DFT results

hydroxylated monoclinic HfO2(-111), with 2.3 terminal OH and 2.3 bridging OH per nm², surface Hf atom (bonded to 6 O, and to Cl of the adsorbate; 1.8 Å below the adsorbate-free surface's top heavy atom) beside the adsorbed product of the step O-H* + VOCl3 → O-VOCl2* + HCl, coverage 0.76 per nm² by HSE06 ΔSCF on r2SCAN+rVV10 geometries (remark: its lab check passed, but had no case like this; the product may have lower forms; less sure for a transition metal in a compound) -> Hf 4f7/2 core-level shift with respect to the substrate line 0.10 eV